Simulation summary

Q: What does r2SCAN give for ordered BaSn0.5Si0.25Ge2.25 [Cm, No. 8] (remark: doubtful: it includes the strain energy of another functional's geometry)?
A: The mixing enthalpy with respect to Cm Ba4Sn3Ge9 and Cm Ba4Si3Ge9 is 1.250 meV atom⁻¹.